tetragonal ordered Ta2Ge0.5Si0.5 (P4/mcc), (101)-oriented surface, 5.9 Å thick film by rev-vdW-DF2 (remark: doubtful: it includes the strain energy of another functional's geometry) -> surface energy 2.6 J/m²
rhombohedral As1 B4 P2 Sb1 (R3m) by r²SCAN -> lattice constant a 3.384 Å, lattice constant c 33.24 Å, density 4.562 g/cm³, mean distance to the nearest neighbour 2.015 Å, shortest distance between two atoms 1.923 Å
rhombohedral C1 Hf2 N1 (R3m), neutral vacant N site (VN), supercell of 28 atoms by r²SCAN -> density of states within about 0.4 eV of the Fermi level 0.370 states/eV per atom
Ba2Sc2Au2Te3Se3 (Pm) by r²SCAN -> volume 29 Å³ per atom